Simulation summary

At the r2SCAN meta-GGA level, orthorhombic BeB<sub>2</sub> (Cmcm, orthorhombic) shows a computed E<sub>g</sub> of 0.0 eV.
According to r2SCAN meta-GGA, alpha-V<sub>2</sub>O<sub>5</sub> has a static dielectric constant κ of 17. Experiment gives it a static permittivity of 13.84.
At the r2SCAN meta-GGA level, the (013) surface of NbCuSi (Pnma) shows a work function Φ of 4.4 eV.
At the HSE06 hybrid DFT level, tetragonal Mg<sub>2</sub>CdZnS<sub>4</sub> (I-42m, tetragonal) shows a HSE06 lattice thermal conductivity in the a direction at room temperature from the phonon BTE of 11.54 W m⁻¹ K⁻¹, a κ<sub>lat</sub> along the b axis at room temperature from the phonon Boltzmann equation in HSE06 of 11.54 W m⁻¹ K⁻¹, a κ<sub>L</sub> along c at room temperature (HSE06, phonon BTE) of 8.64 W m⁻¹ K⁻¹, a phonon MFP at 50% of cumulative κ<sub>L</sub> at room temperature from the HSE06 Boltzmann transport equation of 141.6 nm, an orientation-averaged phonon thermal conductivity at room temperature excluding phonon-isotope scattering (BTE with the HSE06 hybrid functional) of 10.91 W m⁻¹ K⁻¹ and a fraction of the scattering of heat-carrying phonons arising from four-phonon (4ph) processes in an HSE06 Boltzmann transport calculation at room temperature of 9.8 %.
According to r2SCAN meta-GGA, Nb6MoRu (I4/mmm) has a r2SCAN square-wire resistivity ρ (w = 8 nm, T = 300 K, any SOC correction included) of 14.6 uOhm cm, a Drude momentum relaxation time of electrons at room temperature in r2SCAN, with any spin-orbit coupling correction included of 13.4 fs, a phonon contribution to the resistivity at 77 K from Ziman's formula with the r2SCAN functional and any spin-orbit coupling (SOC) correction of 0.97 uOhm cm, a r2SCAN plasma frequency of 6.85 eV, a phonon-limited TCR at room temperature (r2SCAN, including any SOC correction) of 0.373 % per K and a ratio of worst-direction to best-direction resistivity in r2SCAN, after any SOC correction of 1.47.
At the r2SCAN meta-GGA level, Ag1 Te2 Tm1 (P-421m, #113) shows a lattice thermal conductivity κ<sub>a</sub> at room temperature from r2SCAN BTE calculations of 1.12 W m⁻¹ K⁻¹, a lattice thermal cond. κ<sub>latt</sub> ∥ b (T = 300 K, r2SCAN, Boltzmann eq.) of 1.12 W m⁻¹ K⁻¹, a lattice thermal conductivity along the c axis at room temperature (BTE, r2SCAN) of 1.11 W m⁻¹ K⁻¹, a mean free path above which phonons carry half of the heat at room temperature (Boltzmann transport, r²SCAN) of 33.6 nm, a direction-averaged phonon thermal conductivity of the isotopically pure crystal at room temperature from the Boltzmann transport equation with r2SCAN of 1.12 W m⁻¹ K⁻¹ and a four-phonon contribution to the total scattering rate of heat-carrying phonons at room temperature (BTE, r2SCAN) of 13.0 %.
At the r2SCAN meta-GGA level, beta-CdP2 (P43212) shows a net magnetization of 0.0 Bohr magnetons per atom.
At the r2SCAN+U level, BaMo3O10 (P21/c) shows a cell volume per atom of 14 Å3/atom.
At the GGA-PBEsol level, Mn2Co4GaGe (R-3m) shows an average phonon-limited current spin polarization of 54 %, a largest phonon-limited transport spin polarisation along any direction of 57 %, an abs(mean current spin polarization), e–ph scattering only of 54 % and a phonon-limited resistivity along the most conductive direction at room temperature of 21.15 uOhm cm.
At the r2SCAN meta-GGA level, monoclinic MnRuSn (C2/m, monoclinic) shows a rigidity modulus of 57 GPa and a Young's modulus E of 152 GPa.
According to r2SCAN+U, cubic ZnCr<sub>2</sub>O<sub>4</sub> (Fd-3m, cubic) has a thermal-conductivity-weighted median phonon mean free path Λ<sub>50</sub> at room temperature (Boltzmann transport, r2SCAN with Hubbard U) of 250.1 nm and a Γ<sub>4ph</sub>/Γ<sub>total</sub> of heat-carrying phonons at room temperature (r2SCAN+U, BTE) of 4.0 %.
At the rev-vdW-DF2 level, rhombohedral Sb<sub>4</sub>Te<sub>3</sub> (R-3m, rhombohedral) shows a net magnetization of 0.0 Bohr magnetons per atom.